[DFT (LDA)] SnSiS2Te2 in #4: median of the optical transition energies = 3.666 eV
[vdW-DF] Co2AgCu in I4/mmm (remark: doubtful: it includes the strain energy of another functional's geometry): E_form = 0.4 eV atom⁻¹
[vdW-DF3-opt1] Ba3CaNi in R-3m: DOS within ~0.4 eV of EF = 0.891 states/eV per atom
[WC] silicon in #11, (110) slab, 9.7 Å film, hydrogen-capped (remark: doubtful: it includes the strain energy of another functional's geometry): surface formation energy with respect to the bulk and H2 molecules = 0.059 J m⁻²
[HISS] IrCo2NiGa4 in R-3m: DOS within ~0.2 eV of EF = 0.219 states/eV per atom, DOS spin polarization near EF = 3.63 %, maximum atom-resolved spin moment = 1.653 Bohr magnetons
[DFT-PBEsol] LaNiO6At in #149: computed E_gap (HOMO-LUMO) = 0.172 eV
[HSE12s] GaAlAsSb in #26, (010) slab, 21.6 Å film: electron affinity = 4.1 eV
[DFT (r2SCAN)] In3Al2P5 in #12, Si incorporated on the Al sublattice, 1 in 6 (remark: doubtful: the cells may differ in a second way, such as a distortion that only some of them made, so their differences needn't come from the stated change): DOS within ~0.4 eV of EF = 0.233 states/eV per atom
[DFT-PBEsol] delafossite LaCuO2 in R-3m, Eu substituting for La, 25% Eu: computed widest DOS gap near the Fermi level EF = 1.816 eV, computed E_gap (HOMO-LUMO) = 0.000 eV
[DFT (r2SCAN)] VMoIr6 in P-6m2, neutral Ir vacancy (site 1 of 2), 24-atom cell: DOS within ~0.4 eV of EF = 0.544 states/eV per atom
[HISS] BaSr3Pd in #221: bulk modulus B = 18 GPa
[DFT (r2SCAN)] TiV3 in #129, (001) slab, 12.5 Å film: avg. NN distance rNN = 2.589 Å, vertical distance between the film's topmost and bottommost nuclei = 10.40 Å, separation of the closest pair of atoms = 2.571 Å
[DFT (r2SCAN)] V6Cr2Mo3In in #71: DOS within ~0.4 eV of EF = 0.777 states/eV per atom, mixing energy relative to V6Cr5In and V6Mo5In in the Immm structure = 5.942 meV per atom
[DFT-PBEsol] Nb2Co2GaAs in #122: hole effective mass (harmonic mean over directions) = 0.387 m_e
[HISS] Rb2AgCl7 in #12: computed electronic band gap = 2.3 eV
[hybrid DFT (HSE06)] PbCdSn2Te4 in #12, (010) slab, 11.1 Å film: computed lowest direct band-gap energy E_dir = 0.749 eV
[DFT-PBEsol] La5P4Sb in #12: bulk modulus B = 72 GPa
[HSEsol] K2PbSeTe in #11: computed lowest direct band-gap energy E_dir = 1.801 eV
[hybrid DFT (HSE06)] In3Ga5P8 in #38, Si incorporated on the P sublattice (site 1 of 5), 1 in 16: computed widest DOS gap near the Fermi level EF = 1.291 eV, computed E_gap (HOMO-LUMO) = 0.000 eV
[hybrid DFT (HSE06)] In3Al2AsSb4 in #5, (100) slab, 5.0 Å film: computed lowest direct band-gap energy E_dir = 1.406 eV
[DFT (r2SCAN)] Zr2RuGa3 in P63/mmc, (10-10) surface, 4.5 Å film: avg. NN distance rNN = 2.692 Å, vertical distance between the film's topmost and bottommost nuclei = 3.196 Å, separation of the closest pair of atoms = 2.553 Å
[MACE-MPA-0 (machine-learned potential)] SrIr2GaSn in #129, neutral Ir vacancy defect (4-fold site), 30-atom cell, from the pure elements: defect formation energy = 0.5 eV
[r²SCAN+rVV10] cesium nickel tribromide in #194, neutral H interstitial defect, 30-atom cell, from the pure elements (remark: doubtful: it includes the strain energy of another functional's geometry): defect formation energy = 1.0 eV
[DFT (r2SCAN)] NbPtGe in #11: DOS within ~0.4 eV of EF = 0.473 states/eV per atom